Computed values

| Crystal | Space group | Case | Method | Remark | Result |
|---|---|---|---|---|---|
| trigonal PtPdCs₄C₄ | P-3m1, no. 164 | Co atom occupying a Pd lattice site, 1/4 substitution | hybrid DFT (HSE06) | doubtful: the cells may be in different spin or electronic states, so their differences needn't come from the stated change | largest spin moment on one atom 1.921 μB |
| TiBiRu2O6 | R3 | - | optB88-vdW | doubtful: it includes the strain energy of another functional's geometry | energy of mixing from BiRuO3 and TiRuO3 in the R3c structure 95.09 meV/atom |
| orthorhombic BN | Fmm2, no. 42 | sheet, 4 layers thick | rev-vdW-DF2 | - | ionization potential 5.87 eV |
| hexagonal Sn₂W(0001) | P6₂22, no. 180 | t_film = 10.0 Å | DFT (r2SCAN) | - | mean distance to the nearest neighbour 2.768 Å; distance between the film's outermost nuclei 7.788 Å; shortest distance between two atoms 2.682 Å |
| TiPt2NiSi4 | Pm | Al substituting for Si (site 3 of 4), 25% Al | DFT-PBE | - | lattice constant a 5.456 Å; lattice constant b 3.574 Å; lattice constant c 6.156 Å; mean distance from the doped site to its 8 nearest neighbours 2.596 Å; change in volume per atom 1.422 % |
| orthorhombic ordered W₀.₃₇₅Mo₀.₆₂₅ | Pmmm, no. 47 | neutral W-site vacancy (next to 6 Mo and 2 W), W-rich environment, 32 atoms per supercell | PET-OMat-S (machine-learned potential) | - | defect formation energy 3.13 eV |
| monoclinic ordered Hf₀.₅Zr₀.₅S₂ | P2/m, no. 10 | sheet, 1L | HSEsol | - | calculated band gap 1.83 eV |
| hexagonal Rb3Sb | P63/mmc | Ge substituting for Sb, 1 in 6 | AM05 | doubtful: the moment doesn't fit the electron count, so bands are partly filled on this k-mesh | net spin moment of the cell 1.25 μB; largest spin moment on one atom 0.737 μB |